- O interstitial defect in a low-density amorphous InGaZnO4 network (5.53 g cm⁻³), site forming a peroxide in charge state 0, one O bonded to Ga (1.99 Å) and two Zn (2.10 and 2.43 Å), the other to two Zn (1.98 and 2.01 Å): HISS (remark: a learned potential made the glass; not checked against measurements, and a related check on crystals missed; one site in one model) transition level below conduction band (0/-2) 1.45 eV, transition level above valence band (0/-2) 1.85 eV
- Al substituting for Si at the coincidence interface of C54 TiSi2(001) with Si-terminated 3C-SiC(111), one solute atom per 0.59 nm², matched at 3:7 surface cells, rotated by 10.7°, SiC strained by 1.6% and 1%, with a the shortest axis and c the longest: PBEsol (remark: the same calculation in r2SCAN missed its lab check; an idealized interface, with no sites tried inside the SiC; includes a transfer of charge that parted faces wouldn't have) Rice-Wang change in the work of separation per solute atom (negative if embrittling) (solute on the SiC fracture surface) -0.46 eV